Calculated properties

Compound & Space group & Case & Functional & Remark & Result \\
\hline
ScZrNi₂ intermetallic & No. 65 & - & r2SCAN meta-GGA & - & density of states N(E) averaged over approximately EF ± 0.4 eV 0.845 states/eV per atom \\
Rb₃BrI₂ & No. 164 & - & SevenNet-l3i5 (machine-learned potential) & - & G_VRH 3.40 GPa; Hill-averaged Young's modulus 9.19 GPa; elastic stiffness c11 14.09 GPa; elastic stiffness c12 6.44 GPa; elastic stiffness c13 9.43 GPa; elastic stiffness c33 13.16 GPa \\
Hf2SnPtSe8 & P3m1 & on the lattice of Hf2SnPtS8 & r2SCAN+rVV10 & - & average distance from each atom to its closest neighbor 2.594 angstrom; average distance from the Se site to its 3 nearest neighbors 2.595 angstrom \\
BaCu2GeS4 & P3121 & - & r2SCAN meta-GGA & without LO-TO splitting & highest Γ-point phonon frequency 389 cm^-1 \\
Zn2Ni3Si & R-3m & - & HSE06 hybrid DFT & - & K0 158 GPa \\
LaZnSi & Imma & - & vdW-DF2 & - & calculated band gap 0.00 eV \\
ordered In₀.₅Ga₀.₂₅Al₀.₂₅As₀.₇₅P₀.₂₅ & No. 8 & -2% biaxial strain in the (001) plane & HSE06 hybrid DFT & - & wavenumber of the lowest-lying optical phonon at the Brillouin zone centre (negative if imaginary) 51.05 cm^-1 \\
ordered Mg₃Al₀.₅Ga₀.₅ & No. 123 & - & r2SCAN meta-GGA & - & ΔHf -0.04 eV atom⁻¹ \\